Calculations on a C_N-Li_Al pair in wurtzite aluminum nitride [P63mc] (charge -2, spin 1/2, about C3v symmetry, nucleus: N with 3 Al at 1.82 to 1.83 Å and 1 Li at 1.99 Å, 3.33 Å from the atom with the most spin, mean of 3 alike) with PBEsol on HSE06 geometries yield an isotropic ¹⁴N hyperfine coupling a of 2.66 MHz, an axial ¹⁴N hyperfine coupling b (A∥ = a + 2b) of 1.25 MHz, a quadrupole coupling eQVzz/h of ¹⁴N of -0.55 MHz and a net spin on the atom (in its Voronoi cell) of 0.024 electrons.